{"compound": "rhombohedral Cu3Ir2", "space_group": "R-3m", "method": "PBEsol", "heat of formation [eV/atom]": 0.07}